DFT results

A Bi_{Se} center in Cd₄Te₃Se in P4̄3m was studied in r²SCAN+rVV10, against HSE06's band edges, where its defect's acceptor level, above the valence-band top equals 0.75 eV and its defect's deepest level, from the nearer band edge equals 0.69 eV.
A Ni_{Ga} center in AgGaTeS in Cc was studied in r²SCAN+rVV10, against HSE06's band edges, where its defect's acceptor level, above the valence-band top equals 0.52 eV and its defect's deepest level, from the nearer band edge equals 0.52 eV.
Within a hydrogen-like model (on r²SCAN+rVV10's band mass), Ag on Hg's site in MgHgTe2 in R3m (remark: a hydrogen-like estimate) is found to have a defect's acceptor level, above the valence-band top of 0.04 eV and a defect's deepest level, from the nearer band edge of 0.04 eV.
Within r²SCAN, against HSE06's band edges, a Cr_{Sn} center in chalcopyrite BeSnP₂ is found to have a defect's acceptor level, above the valence-band top of 0.93 eV and a defect's deepest level, from the nearer band edge of 0.71 eV.
Within r²SCAN, against HSE06's band edges, a Fᵢ center in wurtzite ZnO in P6₃mc is found to have a defect's acceptor level, above the valence-band top of 0.90 eV and a defect's deepest level, from the nearer band edge of 0.90 eV.
Within r²SCAN, against HSE06's band edges, a Ga_{Ge} center in Ag₂GeO₃ in P2₁2₁2₁ is found to have a defect's acceptor level, above the valence-band top of 0.59 eV and a defect's deepest level, from the nearer band edge of 0.59 eV.
Within r²SCAN, against HSE06's band edges, a Brᵢ center in A-type Dy₂O₃ (remark: 4f levels left out) is found to have a defect's acceptor level, above the valence-band top of 1.27 eV.
Within a hydrogen-like model (on r²SCAN's band mass), Be on In's site in wurtzite InP in P63mc (remark: a hydrogen-like estimate) is found to have a defect's acceptor level, above the valence-band top of 0.06 eV and a defect's deepest level, from the nearer band edge of 0.06 eV.
A Na_{Ca} center in CaGe₂O₅ in P1̄ was studied in r²SCAN, against HSE06's band edges, where its defect's acceptor level, above the valence-band top equals 1.48 eV.
Within r²SCAN+rVV10, against HSE06's band edges, a Pb_{As} center in Ba₃TaAs₃O in Pnma is found to have a defect's acceptor level, above the valence-band top of 0.91 eV, a defect's deepest level, from the nearer band edge of 0.73 eV, a peak of the defect's emission of 0.53 eV and a defect's classical barrier to capture of 0.35 eV.
Cr on Si's site in Be2Si2AsP3 in C2 was studied in r²SCAN, against HSE06's band edges, where its defect's acceptor level, above the valence-band top equals 1.22 eV and its defect's deepest level, from the nearer band edge equals 0.46 eV.
An Al_{Ge} center in pyrite-type GeN₂ in Pa3̄ was studied in a hydrogen-like model (on r²SCAN's band mass) (remark: a hydrogen-like estimate), where its defect's acceptor level, above the valence-band top equals 0.05 eV and its defect's deepest level, from the nearer band edge equals 0.05 eV.